{"compound": "TiSi", "space_group": "#62", "system": "Ti_i, two Ti atoms sharing one Ti site (split interstitial), lowest in energy of those found", "method": "PBEsol + dilute-defect thermodynamics", "remark": "not checked against measurements", "apparent activation energy of defect formation at 300 °C in the perfectly stoichiometric compound [eV]": 5.83, "Arrhenius formation energy at 300 °C in Si-rich material (0.2 at.% excess Si) [eV]": 7.51, "Arrhenius formation energy at 300 °C in Ti-rich material (0.2 at.% excess Ti) [eV]": 4.16}
{"compound": "Al2La", "space_group": "#227", "system": "v_Al", "method": "r2SCAN + dilute-defect thermodynamics", "remark": "this method missed its lab check on diffusion in compounds", "apparent activation energy of defect formation at 300 °C in the perfectly stoichiometric compound [eV]": 1.38, "Arrhenius formation energy at 300 °C in Al-rich material (0.2 at.% excess Al) [eV]": 1.96, "Arrhenius formation energy at 300 °C in La-rich material (0.2 at.% excess La) [eV]": 0.68}
{"compound": "PtAl", "space_group": "#198", "system": "v_Al", "method": "PBEsol + dilute-defect thermodynamics", "remark": "the same calculation in r2SCAN missed its lab check on diffusion in compounds", "apparent activation energy of defect formation at 300 °C in the perfectly stoichiometric compound [eV]": 1.83, "Arrhenius formation energy at 300 °C in Al-rich material (0.2 at.% excess Al) [eV]": 2.97, "Arrhenius formation energy at 300 °C in Pt-rich material (0.2 at.% excess Pt) [eV]": 1.05}
{"compound": "TiSi2", "space_group": "#70", "system": "Ti_Si, a < b < c", "method": "RPBE + dilute-defect thermodynamics", "remark": "not checked against measurements", "apparent activation energy of defect formation at 300 °C in the perfectly stoichiometric compound [eV]": 2.31, "Arrhenius formation energy at 300 °C in Si-rich material (0.2 at.% excess Si) [eV]": 5.11, "Arrhenius formation energy at 300 °C in Ti-rich material (0.2 at.% excess Ti) [eV]": 0.00}
{"compound": "NbSi2", "space_group": "P6222", "system": "interstitial Nb, Nb-Si dumbbell on Si's site, oriented about ⟨2-12⟩", "method": "PBEsol + dilute-defect thermodynamics", "remark": "not checked against measurements", "apparent activation energy of defect formation at 300 °C in the perfectly stoichiometric compound [eV]": 5.88, "Arrhenius formation energy at 300 °C in Nb-rich material (0.2 at.% excess Nb) [eV]": 3.64, "Arrhenius formation energy at 300 °C in Si-rich material (0.2 at.% excess Si) [eV]": 8.03}
{"compound": "NiAl", "space_group": "Pm-3m", "system": "Ni on Al's site", "method": "RPBE + dilute-defect thermodynamics", "remark": "not checked against measurements", "apparent activation energy of defect formation at 300 °C in the perfectly stoichiometric compound [eV]": 0.61, "Arrhenius formation energy at 300 °C in Al-rich material (0.2 at.% excess Al) [eV]": 1.84, "Arrhenius formation energy at 300 °C in Ni-rich material (0.2 at.% excess Ni) [eV]": 0.00}
{"compound": "Ni5Al3", "space_group": "#65", "system": "Al_i, near-⟨100⟩ Al-Ni split interstitial at the Ni site, cell setting with a < b", "method": "RPBE + dilute-defect thermodynamics", "remark": "not checked against measurements", "apparent activation energy of defect formation at 300 °C in the perfectly stoichiometric compound [eV]": 4.05, "Arrhenius formation energy at 300 °C in Al-rich material (0.2 at.% excess Al) [eV]": 3.80, "Arrhenius formation energy at 300 °C in Ni-rich material (0.2 at.% excess Ni) [eV]": 4.31}
{"compound": "Al3Zr", "space_group": "#139", "system": "v_Al, 4-fold site with mmm. site symmetry, D0_23 (Al3Zr-type) structure", "method": "r2SCAN + dilute-defect thermodynamics", "remark": "this method missed its lab check on diffusion in compounds", "apparent activation energy of defect formation at 300 °C in the perfectly stoichiometric compound [eV]": 1.71, "Arrhenius formation energy at 300 °C in Al-rich material (0.2 at.% excess Al) [eV]": 2.24, "Arrhenius formation energy at 300 °C in Zr-rich material (0.2 at.% excess Zr) [eV]": 1.30}
{"compound": "TaSi2", "space_group": "P6222", "system": "Si on Ta's site", "method": "RPBE + dilute-defect thermodynamics", "remark": "not checked against measurements", "apparent activation energy of defect formation at 300 °C in the perfectly stoichiometric compound [eV]": 3.06, "Arrhenius formation energy at 300 °C in Si-rich material (0.2 at.% excess Si) [eV]": 0.40, "Arrhenius formation energy at 300 °C in Ta-rich material (0.2 at.% excess Ta) [eV]": 6.14}
{"compound": "Pt2Al3", "space_group": "#164", "system": "v_Al, 2-fold Wyckoff position with site symmetry 3m.", "method": "PBEsol + dilute-defect thermodynamics", "remark": "the same calculation in r2SCAN missed its lab check on diffusion in compounds", "apparent activation energy of defect formation at 300 °C in the perfectly stoichiometric compound [eV]": 2.18, "Arrhenius formation energy at 300 °C in Al-rich material (0.2 at.% excess Al) [eV]": 2.86, "Arrhenius formation energy at 300 °C in Pt-rich material (0.2 at.% excess Pt) [eV]": 1.38}
{"compound": "HfAl", "space_group": "Cmcm", "system": "Hf on Al's site paired with interstitial Al, lowest such form found", "method": "PBEsol + dilute-defect thermodynamics", "remark": "not checked against measurements", "apparent activation energy of defect formation at 300 °C in the perfectly stoichiometric compound [eV]": 3.78, "Arrhenius formation energy at 300 °C in Al-rich material (0.2 at.% excess Al) [eV]": 4.37, "Arrhenius formation energy at 300 °C in Hf-rich material (0.2 at.% excess Hf) [eV]": 3.19}
{"compound": "ZrAl", "space_group": "#63", "system": "Zr_i, non-split, open-site interstitial, lowest E_f of those found", "method": "PBEsol + dilute-defect thermodynamics", "remark": "not checked against measurements", "apparent activation energy of defect formation at 300 °C in the perfectly stoichiometric compound [eV]": 3.43, "Arrhenius formation energy at 300 °C in Al-rich material (0.2 at.% excess Al) [eV]": 4.01, "Arrhenius formation energy at 300 °C in Zr-rich material (0.2 at.% excess Zr) [eV]": 2.86}